First-principles data

Crystal  Symmetry  Method  Result
CuTa2(P2O7)3  P21/c  r2SCAN+U  Ta quadrupolar coupling magnitude 316 MHz; highest Ta NQR frequency 66.8 MHz
V5S4  I4/m  DFT (r2SCAN)  average Bader volume per V atom 10.3 Å^3; average Bader volume per S atom 20.5 Å^3